Calculated properties

r²SCAN gives PMCA CZTS (-1.2% equibiaxial strain in (001)) a min. optical phonon freq. at Γ (imag. as negative) of 68.23 cm^-1.

HSE gives ordered Cd0.25Zn0.75Te (space group P-4m2) a min. optical phonon freq. at Γ (imag. as negative) of 39.58 cm^-1.

GGA-PBEsol gives La4 N2 S3 (space group C2/c) a min. optical phonon freq. at Γ (imag. as negative) of 71.57 cm^-1, a direction-averaged optical dielectric constant of 7.307 and a n_avg (long-wavelength limit, mean over directions) of 2.703.

SOGGA predicts that wurtzite CdO (space group P63mc) (+2% uniaxial strain along [1-100], other dimensions held) has a min. optical phonon freq. at Γ (imag. as negative) of 56.49 cm^-1.